{"compound": "MgZr6Bi2", "space_group": "P-62m", "method": "r2SCAN", "quadrupole coupling size (Bi) [MHz]": 127, "highest NQR line (Bi) [MHz]": 21.2}
{"compound": "C28H20CoN8O12", "space_group": "C2", "method": "r²SCAN+rVV10", "electrons per atom (filled shells, N 2p)": 2.6, "band centre from the valence band top (filled shells, N 2p) [eV]": -7.28, "electrons per atom (filled shells, H 1s)": 0.7, "band centre from the valence band top (filled shells, H 1s) [eV]": -7.16}
{"compound": "Ca2PtAu", "space_group": "P21/m", "method": "r2SCAN", "mean Bader basin volume (Ca) [Å³]": 14.1, "mean Bader basin volume (Pt) [Å³]": 34.4, "mean Bader basin volume (Au) [Å³]": 33.0}
{"compound": "MoCrNi6", "space_group": "Fmmm", "method": "r2SCAN", "largest spin moment within a sphere [μB]": 2.33}
{"compound": "Sc2Ir3In", "space_group": "P-3m1", "method": "r2SCAN", "mean Bader basin volume (Sc) [Å³]": 9.3, "mean Bader basin volume (Ir) [Å³]": 22.1, "mean Bader basin volume (In) [Å³]": 14.3}
{"compound": "SiH2Cl6", "space_group": "C2/c", "method": "r²SCAN+rVV10 shifted to the HSE06 gap", "refractive index at 589 nm (perpendicular to the bc plane)": 1.62, "refractive index at 589 nm (along b)": 1.66, "refractive index at 589 nm (along c)": 1.67}
{"compound": "Mn3Fe5", "space_group": "Pmm2", "method": "r2SCAN", "mean Bader basin volume (Mn) [Å³]": 12.4, "mean Bader basin volume (Fe) [Å³]": 12.5}
{"compound": "CsLaNiBr6", "space_group": "P312", "method": "r²SCAN+U+rVV10", "nearest neighbours (Ni–Br) [Å]": 2.59, "nearest neighbours (La–Br) [Å]": 2.94, "nearest neighbours (Cs–Br) [Å]": 3.56}
{"compound": "Pt2Au", "space_group": "I4/mmm", "method": "r2SCAN", "mean interband ε2 from 800 to 2500 nm": 54}
{"compound": "TaIrAu", "space_group": "Imm2", "method": "r2SCAN", "shear modulus [GPa]": 100, "Young's modulus [GPa]": 265, "Poisson ratio": 0.32, "density [g/cm³]": 19.5, "hydrostatic bulk modulus [GPa]": 242, "universal anisotropy index": 1.2}
{"compound": "Rb2In4O7", "space_group": "P-31m", "method": "HSE06", "calculated band gap [eV]": 3.03}
{"compound": "RbTiCl3", "space_group": "C2/m", "method": "HSE06", "sizes of the largest moments within atomic spheres (Ti) [μB]": 1.59}